Simulation summary

tetragonal Ir2KF11 (I4/mcm) / r²SCAN / nearest-neighbour bond length d(Ir–F) 1.85 Å / nearest-neighbour bond length d(K–F) 2.75 Å